NbWTe₄, nanosheet, +1% biaxial strain in its plane | PET-OMat-S (machine-learned potential) | E_strained − E_unstrained: 1.687 meV per atom | mean in-plane stress (σxx + σyy)/2 (negative in compression): 0.707 N/m
Zn₃STe₂ in #8, +3% biaxial strain in the (010) plane, other dimensions held | PET-OMat-S (machine-learned potential) | E_strained − E_unstrained: 15.82 meV per atom | average in-plane normal stress (+ tensile, − compressive): 3.018 GPa
GeSiN₂O in #9, +2% uniaxial strain along [010], other dimensions held | BLYP | E_strained − E_unstrained: 2.964 meV per atom | uniaxial stress (tension positive): 3.483 GPa
HfSnS₂Se₂ in #156, -3% biaxial strain in the (0001) plane | r2SCAN+rVV10 | E_strained − E_unstrained: 23.52 meV per atom | average in-plane normal stress (+ tensile, − compressive): -5.384 GPa
In₄Al₂As₃Sb₃ in #156, -0.8% uniaxial strain along [11-20] | PET-OMat-S (machine-learned potential) | E_strained − E_unstrained: 0.432 meV per atom | uniaxial stress (tension positive): -0.538 GPa
MnZn₅O₆ in #156, -1.5% uniaxial strain along [11-20] | rigid-ion Morse (force field) | E_strained − E_unstrained: 0.830 meV per atom | uniaxial stress (tension positive): -1.503 GPa
W₂ReMoO₈, nanosheet, +1.5% biaxial strain in its plane | PBEsol (remark: doubtful) | E_strained − E_unstrained: 8.761 meV per atom
Ag₃In in #164, +2.4% biaxial strain in the (0001) plane | PET-OMat-S (machine-learned potential) | E_strained − E_unstrained: 8.627 meV per atom | average in-plane normal stress (+ tensile, − compressive): 2.387 GPa
Na₂LiSbO₄ in #187, -0.5% biaxial strain in the (0001) plane | PBE | E_strained − E_unstrained: 0.383 meV per atom | average in-plane normal stress (+ tensile, − compressive): -0.869 GPa
Ge₃Si in #156, +1.5% biaxial strain in the (0001) plane, other dimensions held | LDA | E_strained − E_unstrained: 6.002 meV per atom | average in-plane normal stress (+ tensile, − compressive): 2.915 GPa
Se in P3121, +3% biaxial strain in the (0001) plane | PET-OMat-S+D3(BJ) (machine-learned potential) | E_strained − E_unstrained: 4.206 meV per atom | average in-plane normal stress (+ tensile, − compressive): 0.851 GPa
EuPd₂Ge₂ in #129, -1.5% biaxial strain in the (110) plane | PET-OMat-S (machine-learned potential) | E_strained − E_unstrained: 2.085 meV per atom | average in-plane normal stress (+ tensile, − compressive): -1.055 GPa